Compound, Space group, Case, Functional, Remark, Result
Zn2GePbAs4, I-42m, -, PBEsol, -, DOS within ~0.2 eV of E_F 0.089 states/eV per atom
TiIrCu4, F-43m, +1.2% biaxial strain in the (001) plane, LDA, -, DOS within ~0.2 eV of E_F 0.757 states/eV per atom; total energy per atom referenced to zero strain 3.918 meV/atom; ⟨σ_∥⟩ (tension positive) 4.333 GPa
NiAu₂InBi, #156, -, r2SCAN+rVV10, -, DOS within ~0.2 eV of E_F 0.496 states/eV per atom
Pd₇Al, #225, -, r2SCAN+D3(BJ), -, DOS within ~0.2 eV of E_F 1.243 states/eV per atom
W₄Ni, #87, "-3% equibiaxial strain in (001), other strain components zero", r²SCAN, -, DOS within ~0.2 eV of E_F 0.707 states/eV per atom; total energy per atom referenced to zero strain 57.27 meV/atom; ⟨σ_∥⟩ (tension positive) -21.62 GPa
Sc₃Cu₂Zn, #123, -, HSE06, -, DOS within ~0.2 eV of E_F 0.481 states/eV per atom; polycrystalline shear modulus in the Voigt-Reuss-Hill approximation 42.47 GPa; E_Hill 109.2 GPa; elastic constant C11 119.7 GPa; elastic constant C12 67.96 GPa; elastic constant C13 67.34 GPa
La2PdCuO6, R-3, +2% biaxial strain in the (0001) plane, r²SCAN, -, DOS within ~0.2 eV of E_F 0.437 states/eV per atom; total energy per atom referenced to zero strain 8.163 meV/atom; ⟨σ_∥⟩ (tension positive) 5.395 GPa
CeCO, #12, -, PBEsol+SOC, -, DOS within ~0.2 eV of E_F 1.644 states/eV per atom
Nb₃Co₄Al, #123, -, SCAN, -, DOS within ~0.2 eV of E_F 0.537 states/eV per atom
FeCo₆Sb, #123, -, r²SCAN, -, DOS within ~0.2 eV of E_F 0.767 states/eV per atom; degree of spin polarisation around E_F -60.17 %; maximum site-projected spin moment 2.803 Bohr magnetons
NbAu₂Co, #123, in the NbIr₂Co lattice, HSE06, -, DOS within ~0.2 eV of E_F 0.587 states/eV per atom; degree of spin polarisation around E_F 34.87 %; maximum site-projected spin moment 2.203 Bohr magnetons
CuIr₇, #225, -, r²SCAN, -, DOS within ~0.2 eV of E_F 1.280 states/eV per atom
Pb2SnZnTe4, P4/mmm, at 2 GPa, vdW-DF-C09, -, DOS within ~0.2 eV of E_F 0.195 states/eV per atom
KHg₄Bi₃, #123, "-4.5% equibiaxial strain in (001), other strain components zero", OFR2, doubtful, DOS within ~0.2 eV of E_F 0.387 states/eV per atom
Au₅AgSb, #123, -3% (100) biaxial strain, PBEsol, -, DOS within ~0.2 eV of E_F 0.384 states/eV per atom; total energy per atom referenced to zero strain 8.932 meV/atom; ⟨σ_∥⟩ (tension positive) -2.686 GPa
Re₂WS₄Te₂, #156, -, LDA, -, DOS within ~0.2 eV of E_F 0.455 states/eV per atom
Ti₂ZnN, #194, +3.38% [0001]/[112̄0] shear strain, r2SCAN-L, -, DOS within ~0.2 eV of E_F 0.542 states/eV per atom
AgCuAl₃, #44, -, PBEsol, -, DOS within ~0.2 eV of E_F 0.343 states/eV per atom
MnNi₅Ga₂, #139, -, PBEsol, not the ground state, DOS within ~0.2 eV of E_F 0.689 states/eV per atom; degree of spin polarisation around E_F -23.41 %; maximum site-projected spin moment 3.405 Bohr magnetons; magnetocrystalline anisotropy energy (positive for an easy axis) 0.024 meV/atom; uniaxial magnetocrystalline anisotropy constant K_u (positive for easy axis) 0.335 MJ/m³; orbital magnetic moment of the most magnetic element 0.015 Bohr magnetons
Ti₅Al₂C₃ MAX phase, -, -, HISS, -, DOS within ~0.2 eV of E_F 0.213 states/eV per atom
Ni₃InSnS₂, #166, -, HISS, -, DOS within ~0.2 eV of E_F 0.273 states/eV per atom
NpFe₂Si₂, #139, +4.5% (001) biaxial strain, PBEsol, -, DOS within ~0.2 eV of E_F 2.038 states/eV per atom; degree of spin polarisation around E_F 69.99 %; maximum site-projected spin moment 3.183 Bohr magnetons; total energy per atom referenced to zero strain 52.32 meV/atom
Lu₆Bi₂O, #225, -, PBEsol, -, DOS within ~0.2 eV of E_F 1.101 states/eV per atom
CuAl8, I4/mmm, on the lattice of NbAl8, r2SCAN+D3(BJ), -, DOS within ~0.2 eV of E_F 0.309 states/eV per atom
MnFeGe₂, #123, -2.25% (100) biaxial strain, r²SCAN, doubtful: this method may have relaxed the cell to another structure than the given one, DOS within ~0.2 eV of E_F 0.559 states/eV per atom; avg. Fermi velocity v_F 4.828 10⁵ m/s; degree of spin polarisation around E_F -23.37 %; maximum site-projected spin moment 3.787 Bohr magnetons; ⟨σ_∥⟩ (tension positive) 3.402 GPa
YB₆ (yttrium hexaboride), #221, uniaxial [111] strain of +2%, AM05, -, DOS within ~0.2 eV of E_F 0.121 states/eV per atom
Hf7Mo, P4/mmm, -, mBEEF, -, DOS within ~0.2 eV of E_F 1.539 states/eV per atom
V₆C₃B, #146, -, MS0, -, DOS within ~0.2 eV of E_F 0.503 states/eV per atom
Au5Sn, R32, +3% shear strain between [0001] and [1-100], r²SCAN, -, DOS within ~0.2 eV of E_F 0.269 states/eV per atom; shear component of the stress tensor 0.882 GPa
PtMo₂Se₄Te₂, #187, -, PBEsol, -, DOS within ~0.2 eV of E_F 0.250 states/eV per atom
W2B, I4/mcm, +1.8% shear strain between [001] and [100], HSE06, -, DOS within ~0.2 eV of E_F 0.419 states/eV per atom; total energy per atom referenced to zero strain 1.760 meV/atom; shear component of the stress tensor 2.823 GPa
ZnNi₅, #65, -, LDA, -, DOS within ~0.2 eV of E_F 1.390 states/eV per atom; degree of spin polarisation around E_F -52.81 %; maximum site-projected spin moment 0.397 Bohr magnetons